Simulation summary

Within HSE06, the complex formed by hafnium incorporated on the lanthanum sublattice and hafnium incorporated on the lanthanum sublattice (HfLa–HfLa) in hexagonal La₂O₃ (charge +1, spin 1/2, about C1 symmetry, nucleus: La with 7 O at 2.38 to 3.04 Å, 3.48 Å from the atom with the most spin, mean of 2 alike) (remark: this charge is never the stable one) is found to have a net unpaired spin inside the atomic Voronoi polyhedron of 0.107 electrons, an atomic s spin population ρs (PAW sphere) of 0.001 electrons, a site-projected net spin of p character (PAW sphere) of 0.004 electrons, a Nd↑ − Nd↓ in the atom's PAW sphere of 0.042 electrons and a f component of the site's PAW-sphere spin magnetisation of 0.011 electrons.
Within RPBE//r2SCAN+rVV10, the reaction Al(OiPr)2* + F* + iPrOH(g) → Al(OiPr)3* + HF(g) at a top Al atom (originally bonded to 6 F) on 6-fold site of α-AlF₃(01-12) (1.92 nm² cell) (remark: not checked against measurements; a state may be metastable) is found to have a reaction energy of the ligand's uptake of 2.27 eV.
The band of the C-H stretch of CH2 bonded to two C (the 3rd highest in wavenumber of 3 such; one mode per cell) at the reacting site after the step Ru(EtCp)2 → C14H17Ru* + H* (Ru(EtCp)2 dissociates at a C-H bond of an ethyl's CH3) on Ir(111) surface with a (2×2) overlayer of O in fcc hollows at 0.25 ML coverage (1.0 nm² cell) was studied in rev-vdW-DF2 (remark: not checked against measurements; the product may have lower forms), where its infrared intensity per cell for polarization perpendicular to the surface equals 6.1 km/mol.
the gas-phase ion-pair formation e⁻ + Se(NH2)(NHtBu) → Se(NH2)⁻ + NHtBu⁺ (rearranged) + e⁻ was studied in PBE0-D3(BJ)//ωB97X-D3(BJ) (remark: not checked against measurements), where its reaction threshold energy from thermochemistry at 0 K equals 5.79 eV.
the oxidative attack of aqueous H₂O₂, accompanied by the F⁻ ion, on the Ge–Si bond of the SiGe model cluster GeH(OH)₂-SiH₃ (3 further explicit waters, etchant at 1 mol/L, its parts already together, multistep oxidation) was studied in ωB97M-V/SMD//B3LYP-D4 (remark: this method missed its lab check), where its Gibbs energy of the fifth transition state relative to the separated reactants (Ge-O forms, O-O breaks and 2 H transfers, 25 °C) equals 65.5 kJ/mol and its Gibbs free energy of the product complex relative to the separated reactants at 25 °C equals -452.9 kJ mol⁻¹.
The etch step CH3Cl(g) → CH3 (on 3 Ti) + Cl (on 3 Ti) (CH3Cl breaking its C-Cl bond) on bare Ti(0001) (1.19 nm² cell) was studied in rev-vdW-DF2//r2SCAN+rVV10 (remark: not checked against measurements; its electronic state is in doubt; r2SCAN+rVV10's magnetism here may be an artefact), where its E_ads of the reactant prior to reaction (more negative = stronger binding) equals -0.62 eV and its ΔE_rxn (separated reactants → product) equals -4.23 eV.
One CO2 molecule in non-crystalline As₂Se₃ (at one cell's lowest site, centred 2.96 Å from the nearest atom of the undisturbed glass, closest contact O to As 3.15 Å) was studied in rev-vdW-DF2 on r2SCAN+rVV10 geometries (remark: not checked against measurements; a learned potential made the glass), where its solution energy E_sol (gas-phase reference, negative = bound) equals -0.39 eV.
Within RPBE, Pt diffusion along the coincidence interface between Cu (111) and the N-terminated (0001) face of WC-type TaN (matched at 4:3 surface cells, rotated by 30°, TaN strained by -0.6% and -0.6%) (remark: the same calculation in r2SCAN missed its lab check; an idealized interface) is found to have an energy of substitutional Pt relative to the lowest-energy Pt configuration there of 0.00 eV and a relative energy of the substitutional Pt–vacancy pair on Cu sites, referenced to the most stable Pt state there of 0.22 eV.
P-4m2 InAlP₂ with 3.4×10²⁰ Cd atoms/cm³ occupying 3.12% of the In positions (ordered alloy, periodic array of neutral dopants, at the undoped r2SCAN lattice, no spin-orbit coupling) was studied in r²SCAN (remark: not checked against measurements), where its spectral weight retained by the unfolded band at EF equals 69 %, its fraction of the band's weight on cadmium at the Fermi surface equals 5.0 % and its host band weight on the substitution site before doping (at the Fermi surface) equals 0.5 %.
Within RPBE on r2SCAN+rVV10 geometries, one V atom on free-standing monolayer 1T-PtS2 with one S vacancy in the upper face (remark: the same calculation in r2SCAN+rVV10 missed its lab check; a lower state that displaces an atom of the sheet isn't counted) is found to have an E_bind at the most favourable binding site, free-atom reference, positive when bound of 3.94 eV.
HfSSe on ZrS₂ with the S plane at the interface (S-Hf-Se upward), AbC AbC stacking (sites lettered from the bottom, anions in capitals, strained to a common lattice) was studied in rev-vdW-DF2 (remark: not checked against measurements), where its out-of-plane potential difference (top minus bottom, in vacuum) equals 23.9 mV, its interlayer shear frequency ωS in the rigid-layer model equals 18.5 cm⁻¹ and its rigid-layer LBM frequency equals 36.5 cm⁻¹.
Within one-shot HSE06 on r2SCAN+rVV10 orbitals and geometries, free-standing rs-AlN(100) (bulk space group Fm-3m, thickness of 8 cation layers) (2×2 cell, with 2 H2O taken up on each face per 32 Å² cell) (remark: this method missed its lab check; it may have no barrier to the lower form; sensitive to the arrangement of H; only metastable; the k-mesh can miss a band edge) is found to have an average bulk-referenced IP of the two surfaces of 1.87 eV.
A neutral As atom on N's site in bare (11-20) face of AlN (1.07 nm² cell) was studied in r2SCAN+rVV10 (remark: its k-points omit Γ, so the gap may be too wide), where its calculated gap of the thin slab with its surface states (with As in the fifth atomic layer) equals 3.36 eV.
Within HSE06, the complex formed by boron incorporated on the magnesium sublattice and lithium incorporated on the magnesium sublattice (BMg–LiMg) in MgO (space group No. 225) (charge +1, spin 1/2, about Cs symmetry, nucleus: O with 5 Mg at 2.01 to 2.06 Å, 3.07 Å from the atom with the most spin, mean of 2 alike) (remark: HSE06, which gave the structure, may spread the hole too far) is found to have a site-projected net spin of p character (PAW sphere) of 0.031 electrons.
the reaction of In(NH₂)₂(NH₃)–NHIn(NH₂)₂(NH₃) (model compound for InN) with HF and the H₃O⁺ ion that cleaves the In–N linkage in water (3 further explicit waters, etchant at 1 mol/L, its parts already together, a path on which the metal first binds the new group) was studied in ωB97M-V/C-PCM//B3LYP-D4 (remark: this method missed its lab check; the metal has fewer neighbors than in many solids, so may react far more easily than its film; the metal may hold too few waters; ωB97M-V's barriers on metals are below measured ones; forms with a further bridge, which can be much lower, were left out), where its Gibbs free energy barrier at 25 °C (largest rise from the reactants or any preceding minimum) equals 83.1 kJ mol⁻¹ and its log10 of the reaction rate per bond in 1/s from the Eyring equation at 25 °C with the preassociated etchant complex at 1 M equals -1.8.
Within LAK with a full core hole on r2SCAN geometries, an O atom (neighbours Ga at 1.96 Å (which has 4 O), Ga at 2.02 Å (5 O), In at 2.19 Å (6 O), In at 2.35 Å (6 O)) in In-Ga-Zn oxide (amorphous, 2:3:1 metal atomic ratio) (defect-free, quenched sample 3, 1 eV broadening, energy scale calibrated to ZnO's measured peak) (remark: not checked against measurements; a learned potential made the glass) is found to have an O K-edge XAS peak cross-section (1st of 2 peaks) of 1.33 Mb and an oxygen K-edge photoabsorption cross section at peak 2 of 2 of 0.77 Mb.